DFT results

Compound; System; Method; Remark; Result
W(110) with Au on 1/4 of the lattice sites of the first layer; -; PBEsol; the added element's arrangement is assumed; work function 5.0 eV
boron at the coincidence-lattice interface between Ru(0001) and the N-terminated (0001) face of WC-type TaN; Γ = 1/1.01 atoms/nm², 16:13 interface supercell, twisted by 13.9°, TaN lattice strained 2.2% and 2.2%; r2SCAN; "this method missed its lab check; an idealized interface, with no sites tried inside the TaN; the fracture surfaces are metastable"; "effect of solute on work of separation, per solute atom, Rice-Wang (positive = cohesion-enhancing, negative = embrittling), TaN-side fracture surface carrying the solute -1.61 eV; solute-induced change in the work of separation per unit area, with the solute left on the TaN fracture surface -0.25 J m-2"
the reaction MoOI4* → MoOI3* + I* on Mo(321); -; harmonic transition-state theory on RPBE//rev-vdW-DF2; -; "lg(k_fwd/s⁻¹) at 200 °C 10.0; lg(k_fwd/s⁻¹) at 300 °C 10.4; lg(k_fwd/s⁻¹) at 400 °C 10.7; log10 of the reactive sticking coefficient at 300 °C 0.0"
N,N'-dimethylacetamidinate detachment step Al(N(CH3)2)2(Me-amd)(ad) → Al(N(CH3)2)2(ad) + Me-amd(ad) on the Al/Rh-terminated (110) facet of RhAl; Me-amd: N,N'-dimethylacetamidinate; rev-vdW-DF2; this method puts whole depositions too far uphill; reaction energy with each species adsorbed separately -0.10 eV